Computed values

compound & space group & system & functional & remark & result \\
\hline
non-crystalline GeSe & - & reaction Ge-Se + H2O → Ge-OH + H-Se of one molecule with one Ge-Se bond, at one 2.47 Å bond picked as typical, with the attacked Ge bonded to 2 Se and 2 Ge, and the leaving Se to 3 Ge at angles of 111° and 116° to the bond & PBE0-D3(BJ) on r2SCAN+rVV10 geometries & barely checked against measurements; a learned potential made the glass; probably about 0.2 eV too low, to judge by coupled cluster on molecules & barrier height ΔE‡ relative to the infinitely separated molecule and glass 1.62 eV; E$_{TS}$ − E(lowest state of the molecule beside the bond) 1.78 eV \\
hydroxylated monoclinic ZrO2(001), with 7.5 bridging OH per nm² & - & band of the rock of CH3 bonded to Si (mixed with the antisymmetric Si-C stretch of CH3 bonded to Si; bend of OH bonded to two Zr; the 3rd highest in wavenumber of 3 such; 2 modes per cell) at the reacting site after the step O-H* + SiMe3(NMe2) → O-SiMe3* + HNMe2, 1.1 nm² cell & DFT-PBEsol & not checked against measurements; the product may have lower forms & IR intensity per cell with the field normal to the surface 9.0 km/mol \\
ordered In$_{0.5}$Al$_{0.5}$P & P$\bar{4}$m2 & Pt in an interstitial position & DFT-r2SCAN & the spin is unsure; a lower state may be missing & unpaired-spin count for q = +2 0.0; unpaired-spin count for q = +1 1; unpaired-spin count for q = 0 0.0; local magnetic moment on the Pt atom in charge state +1, within its PAW sphere 0.20 Bohr magnetons \\
adsorbate-free Co (0001) facet & - & O atom (in C4O4W; bonded to C, and to Co of the surface) of the adsorbed product of the step W(CO)5* → W(CO)4* + CO* (earlier: W(CO)6 dissociates at its bond to CO), 1.19 nm⁻² coverage & PBEsol ΔSCF on r2SCAN+rVV10 geometries & its lab check passed, but had no case like this; the product may have lower forms & E$_{B}$(O 1s) (E$_{F}$ = 0, calibrated to one experimental line) 531.13 eV \\
β-Si$_{3}$N$_{4}$(0001) at 6.0 Si-H/nm² plus 6.0 NH/nm² & - & etch step (*N)2(*NH)SiH + HCl(g) → (*N)2(*NH)SiCl + H2(g) (HCl replacing H), computational cell spanning 1.50 nm² in the surface plane & rev-vdW-DF2//r2SCAN+rVV10 & not checked against measurements & pre-reaction adsorption energy (negative = favorable) -0.34 eV; ΔE (separated reactants → separated products) -0.94 eV; final-state energy relative to the separated reactants (products still adsorbed) -1.01 eV; energy required to desorb the volatile reaction product 0.07 eV \\
Al$_{7}$BN$_{8}$ & Cm & substitutional Pt impurity at the Al site, ordered alloy, 4-fold N-coordinated 4b site, mean host bond length 1.90 Å, pure-element chemical potentials & DFT-HSE06 & a hybrid suits this metal reservoir poorly; not checked against measurements & defect formation energy at the valence band maximum (q = -2) 12.21 eV; defect formation energy at the valence band maximum (q = -3) 15.66 eV \\
hydrogen interstitial in a-SnO$_{2}$ & - & simulation cell of 156 atoms, sample ID 3, Fermi level at the conduction band bottom, energies vs. ½H$_{2}$ & HSE06 (relaxed in HSE06) & a learned potential made the glass; the activation energy is too high, to judge by measurements on In-Ga-Zn oxides & formation energy of the most stable site plus percolation barrier for migration, charge +1 -0.58 eV \\
reaction Co(iPr-amd)2* → Co(CH3CH(CH3)NC(CH3)NC(CH3)CH3)(iPr-amd)* + H* on Co/Si-terminated CoSi(100) precovered with 14.1 Si per nm² & - & 1.56 nm² cell, iPr-amd: N,N'-diisopropylacetamidinate & RPBE//rev-vdW-DF2 & the surface itself rearranges; DFT didn't follow the whole path; may be bound too weakly, as this method favours another spin & energy of the activated complex relative to the reactant in the gas phase 2.63 eV \\
NbN & Fm$\bar{3}$m & stretched along [210], otherwise unconstrained & DFT-r2SCAN & in r2SCAN the structure is unstable, or nearly so, even before it's strained & energy relative to the unstrained structure at 1% tensile strain 1.0 meV/atom; energy relative to the unstrained structure at 2.5% tensile strain 6.1 meV/atom; energy relative to the unstrained structure at 3.8% tensile strain 13.7 meV/atom; energy relative to the unstrained structure at 4.4% tensile strain 18.2 meV/atom; energy relative to the unstrained structure at 5% tensile strain 23.2 meV/atom; energy relative to the unstrained structure at 6.2% tensile strain 34.3 meV/atom \\
Ni(tmeda)Cl2 adsorbed on Ni/Si-terminated NiSi(111) precovered with 5.2 CH3 per nm² & - & 1.54 nm² cell, tmeda: tetramethylethylenediamine & RPBE//rev-vdW-DF2 & the same calculation in rev-vdW-DF2 missed its lab check on clean surfaces; it may split as it lands; may be bound too weakly, as this method favours another spin; it binds differently on the clean surface & change in adsorption energy relative to the clean surface (positive = weaker binding) 1.16 eV \\
amorphous indium-gallium oxide (1:1 In:Ga) & - & hydroxyl's O at an O vacancy holding two H (charge +2) & HSE06 ΔSCF on r2SCAN geometries & a learned potential made the glass; some sites aren't minima in HSE06 & intersite spread in the chemical shift of the O 1s photoelectron binding energy (1σ, 8 sites) 0.21 eV \\
reaction Ru(CH$_{2}$CHCH$_{2}$)$_{2}$* + O* → Ru(CH$_{2}$CHCH$_{2}$)* + CH$_{2}$CHCH$_{2}$O* on the Ru(0001) surface & - & - & optB88-vdW//rev-vdW-DF2 & the same calculation in rev-vdW-DF2 missed its lab check; the saddle is only one stage's, and another may be higher; a lower path, on which other bonds change too, may exist; the barrier may be far too high, as the path may not begin at the reactant's lowest pose; DFT didn't follow the whole path & activation barrier from reactants adsorbed at infinite separation 2.18 eV \\